DFT results

At the HSE06 level, Li8N2O (R-3m) shows a net spin moment of 0.00 μB/atom.
According to r2SCAN, Cu2NaO10S2 (C2/m) has a net spin moment of 0.07 μB/atom.
At the r2SCAN+rVV10 level, Ba3I2Se4 (C2/c) shows a net spin moment of 0.00 μB/atom.
According to r2SCAN+rVV10, C8Cl2Ta5Ti4 (P3m1) has a net spin moment of 0.00 μB/atom.